When double perovskite Ba₂LuO₆Ta is calculated with DD-r2SCANH with spin-orbit coupling, the excess of the least direct gap over the band gap by DD-r2SCANH is 0.00 eV.